First-principles data

## MgS2 (P-421m, No. 113)
r²SCAN results
net magnetic moment: 0.00 μB per atom

## CoTeCl (C2/m, No. 12)
r2SCAN+rVV10 results
density-of-states mass of the electrons: 2.69 mₑ
electron mass in the lightest direction: 0.56 mₑ
electron mass in the heaviest direction: 1.98 mₑ
electrons' distance to the next band at their edge: 0.41 eV
density-of-states mass of the holes: 10.22 mₑ
hole mass in the lightest direction: 2.29 mₑ

## ThCo2B6 (Immm)
r²SCAN results
formation energy: -0.44 eV per atom

## CaMg3Si4P8 (P-4, No. 81)
r²SCAN results
volume: 21.4 Å³ per atom

## Hg4O (Pmma)
r2SCAN+rVV10, from the optical spectrum results
plasma energy of the free electrons: 1.93 eV

## β-bismuth(I) iodide (C2/m, No. 12)
r²SCAN results
electronic permittivity: 8.71

## Li2PtAu (P4/mmm)
GGA-PBEsol results
density: 12.19 g/cm³
states at Fermi level: 0.29 per eV per atom

## ScAu2Al (Fm-3m)
r2SCAN, from the optical spectrum results
plasma energy of the free electrons: 6.25 eV

## metaboric acid (HBO2) (R3, No. 146)
HSE results
calculated band gap: 8.48 eV

## LiBaZn3As3 (R3m, No. 160)
r2SCAN+rVV10 results
formation energy: -0.71 eV per atom

## strontium bromoiodide (SrIBr) (Pbcm, No. 57)
a symmetry test for piezoelectricity results
size of the longitudinal piezoelectric coefficient d along c: 0.0 pC/N
largest coupling of a longitudinal thickness vibration: 0.0 %
largest longitudinal piezoelectric strain coefficient: 0.0 pC/N
largest longitudinal piezoelectric stress coefficient: 0.00 C/m²
largest transverse coefficient e31,f of a clamped film: 0.00 C/m²
largest longitudinal piezoelectric voltage coefficient: 0 mV m/N

## Ba2LaTaO6 (C2/m, No. 12)
HSE results
calculated band gap: 5.12 eV